Calculated properties

We ran rVV10 on Cs$_2$PdHg$_2$Cl$_8$ [C2/m] and found that its lowest optical phonon at the zone centre (negative if imaginary) is 23.59 cm⁻¹. When Cs2InH5 [P4/mmm] is calculated with DFT (LDA), the lowest optical phonon at the zone centre (negative if imaginary) is 44.82 cm⁻¹. We ran SevenNet-0 (machine-learned potential) on InGaAlSb$_3$ [Cm] (uniaxial [001] strain of -1.5%) and found that its lowest optical phonon at the zone centre (negative if imaginary) is 48.93 cm⁻¹. We ran DFT-PBEsol on NiAgAu$_2$In$_2$ [P3m1] and found that its lowest optical phonon at the zone centre (negative if imaginary) is 36.56 cm⁻¹. When Hf$_2$Zr$_5$C$_3$N$_4$ [R3m] is calculated with PET-OMat-S (machine-learned potential), the lowest optical phonon at the zone centre (negative if imaginary) is 67.13 cm⁻¹. We ran DFT-PBEsol on Nb10Si7 [P-31m] and found that its lowest optical phonon at the zone centre (negative if imaginary) is 127.4 cm⁻¹. We ran SevenNet-l3i5 (machine-learned potential) on NaGaAsH [P6$_3$mc] and found that its lowest optical phonon at the zone centre (negative if imaginary) is 36.16 cm⁻¹. When C$_4$H$_5$N$_3$Se$_5$ [P$\bar{1}$] is calculated with rVV10, the lowest optical phonon at the zone centre (negative if imaginary) is 28.56 cm⁻¹. When C$_{10}$H$_6$S$_2$ [P$\bar{1}$] (at 2 GPa) is calculated with r2SCAN+D3(BJ), the lowest optical phonon at the zone centre (negative if imaginary) is 50.10 cm⁻¹. When La2InSi2 [C2/m] is calculated with PET-OMAD-S (machine-learned potential), the lowest optical phonon at the zone centre (negative if imaginary) is 42.30 cm⁻¹. When Rb4KNaAs2 [P-6m2] is calculated with PET-OMAD-S (machine-learned potential), the lowest optical phonon at the zone centre (negative if imaginary) is 43.92 cm⁻¹. We ran PET-OMat-S (machine-learned potential) on Ba$_2$LiAg$_3$Al$_4$ [P$\bar{4}$m2] and found that its lowest optical phonon at the zone centre (negative if imaginary) is 39.60 cm⁻¹.